Compound, Space group, Functional, Remark, ν_TO(Γ) [1/cm], experimental value
orthoferrite FeYO3, -, "PBEsol+U, on the crystal relaxed again in that", the highest polar mode's, 545, -
γ-CuBr, F-43m, B3LYP, -, 107, "zone-centre TO phonon = 135 cm⁻¹ (zincblende, 40 K)"
B1 BaSe, -, revTPSS, -, 106, zone-centre TO phonon = 100 cm⁻¹
delafossite CrCuO2, -, r²SCAN+D3, the highest polar mode's, 699, -
chalcopyrite ZnSnP2, I-42d, r²SCAN+rVV10, the highest polar mode's, 360, -
Co3O4, Fd-3m, PBE+D3, D3 may have made this false; the highest polar mode's, 601, -
rutile SnO2, P42/mnm, PBE, the highest polar mode's, 548, -
cubic SrF2, Fm-3m, vdW-DF2, -, 210, "zone-centre TO phonon = 219 cm⁻¹ (fluorite, 298 K)"
BaFe12O19, P63/mmc, r²SCAN+rVV10, the highest polar mode's, 667, -
tetragonal VNdO4, -, revPBE+D3, the highest polar mode's, 791, -
chalcopyrite InCuS2, -, r2SCAN, the highest polar mode's, 318, -
FePS3, C2/m, RPBE, the highest polar mode's, 544, -